First-principles data

formula	space group	case	method	surface energy γ [J/m²]
NiSeO4 (nickel selenate)	Cmcm, No. 63	(011) surface	r²SCAN+U	0.6
La3In5O12	Ia-3d, No. 230	(110) surface	r²SCAN	1.6
Cu3Be2Ga3Te8	P-4, No. 81	(101) surface	r²SCAN+rVV10	0.6
Pb3Ir3O11	Pn-3, No. 201	(111) surface	r²SCAN	0.9